First-principles data

| compound | symmetry | case | theory | remark | specific surface energy [J/m2] |
|---|---|---|---|---|---|
| AuBiCuIn(11-20) slab | P3m1 | 8.7 Å film | LDA | doubtful: it includes the strain energy of another functional's geometry | 0.89 |
| BiSbTi2Zr2(1 0 0) slab | I4mm | 6.0 Å film | PET-MAD-S 1.6 (machine-learned potential) | - | 1.61 |
| Ag2GeHgSeTe3(0 1 0) slab | Cm | 13.3 Å film | optB88-vdW | doubtful: it includes the strain energy of another functional's geometry | 0.48 |
| Sr2Au | Pnnm | (001) surface, 11.2 Å film | PBEsol | - | 0.56 |
| FeIr3Zn2 | Cmmm | (010) surface, 12.7 Å film | PET-OMat-S (machine-learned potential) | - | 2.07 |
| BaH4O2Br2 | C2/c | (001) surface, 11.4 Å film | r2SCAN+D3(BJ)-ATM | - | 0.29 |
| CaNiSi2(11-20) slab | P6_3/mmc | 5.8 Å film | SevenNet-0 (machine-learned potential) | - | 0.83 |
| GaPtSi(1 0 0) slab | P4/nmm | 10.2 Å film | PBEsol | - | 1.28 |
| LaYNi2Ge4 | Amm2 | (110) surface, 5.9 Å film | SevenNet-0 (machine-learned potential) | - | 0.93 |
| Co5FePd2(11-20) slab | P3m1 | 5.1 Å film | MACE-MPA-0 (machine-learned potential) | - | 1.99 |
| V5GaAl2 | I4/mmm | (100) surface, 5.5 Å film | HSE06 | doubtful: it includes the strain energy of another functional's geometry | 2.19 |
| MoTa5(1 0 0) slab | C2/m | 19.6 Å film | r2SCAN+SOC | doubtful: it includes the strain energy of another functional's geometry | 2.76 |
| Rb2TiCl4Br2 | I4/mmm | (100) surface, 7.1 Å film | r2SCAN+D3(BJ)-ATM | - | 0.17 |
| AgCu9 | C2/m | (100) surface, 4.0 Å film | PET-MAD-S 1.6 (machine-learned potential) | - | 1.89 |
| CuHfNi2(1 0 0) slab | I4/mmm | 3.8 Å film | AM05 | doubtful: it includes the strain energy of another functional's geometry | 2.61 |
| Ta2NbW3Mo6 | Immm | (001) surface, 13.4 Å film | PET-OMat-S (machine-learned potential) | - | 2.90 |
| ScZrZn2 | Fm-3m | (110) surface, 4.7 Å film | HSE12s+SOC | doubtful: it includes the strain energy of another functional's geometry | 1.43 |
| Al5Ni3Pt2(1 0 1) slab | P4/mmm | 8.7 Å film | r²SCAN | - | 2.17 |
| N2Y3(11-20) slab | R-3m | 3.5 Å film | r²SCAN | - | 1.01 |
| GeSeSnTe(0 1 0) slab | R3m | 6.3 Å film | r²SCAN | doubtful: it includes the strain energy of another functional's geometry | 0.34 |
| Ag3As2Ca3Sb(10-10) slab | P-62m | 6.2 Å film | PBEsol | - | 1.03 |
| GaSnTi4(11-20) slab | P-6m2 | 4.6 Å film | PET-OMAD-S (machine-learned potential) | - | 1.56 |
| PdV2(1 0 0) slab | P4/nmm | 4.4 Å film | HSE06 | doubtful: it includes the strain energy of another functional's geometry | 2.25 |
| CdS2Sn(11-20) slab | P6_3mc | 10.2 Å film | PBEsol | - | 0.21 |